Formula, Case, Theory, Remark, Activation barrier (from the adsorbed state) [eV], Transition-state energy (relative to the separated reactants) [eV], Reverse barrier (from the adsorbed products) [eV], "Overall barrier (largest rise from any state to a later one, desorption included) [eV]"
α-cristobalite SiO2(101) with 4.9 single silanols per nm², "reaction O-La(C5H5)2* + H2O → O-La(C5H5)(OH)* + CpH (co-reactant's ligand exchange; following O-H* + LaCp3 → O-La(C5H5)2* + CpH; the grafted La is bonded to two O and two OH of the surface), 1.63 nm² cell", r2SCAN+rVV10, this method missed its lab check on barriers; a lower path may exist, 1.06, 0.22, 0.37, 1.14